Calculated properties

a mean-field microkinetic model on rev-vdW-DF2 (worse than guessing on published processes) gives thermally activated (plasma-free) ALD of Ni2Al3 on Ni2Al3(10-11) with Al termination, half-cycles in the order Ni(CO)4, Al(C2H5)3 (doses: 10 Pa for 2 s then 100 Pa for 10 s, with 5 s purges) (remark: this model missed its lab check; growth from the precursor alone may be false; the model has no sink for the precursor's carbon, so any that stays limits growth; unlimited, CVD-like growth from an endless supply of gas, with solid C favoured; the precursor alone deposits more if its residues can form a compound; not yet steady) a net areal density of Al atoms added per cycle at 300 °C of 1000 atoms/nm² and a net areal density of Ni atoms added per cycle at 300 °C of 620 atoms/nm².